DFT results

formula	system	functional	nearest-neighbour Sn–Rh spacing (minimum) [Å]	minimum Sn–Sn separation [Å]	q_Bader(Sn solute) [e]	normal expansion relative to the clean grain boundary [Å]
Sn impurity in a Σ3 [1-10](112) symmetric tilt boundary of FCC Rh	replacing Rh, 5.65 solute atoms per nm²	r2SCAN meta-GGA	2.68	2.69	0.70	0.21